DFT results

Crystal	Case	Theory	Remark	net charge on the attacked Al by Bader partitioning [e]	Atoms-in-molecules (AIM) net charge of the leaving oxygen [e]
amorphous LaAlO3	reaction Al-O + H2S → Al-SH + H-O of one molecule with one Al-O bond, at one 1.78 Å bond picked as typical, with the attacked Al bonded to 4 O, and the leaving O to 2 Al and 2 La at angles of 95°, 100° and 135° to the bond, before the molecule comes	r2SCAN+rVV10	a learned potential made the glass	2.47	-1.58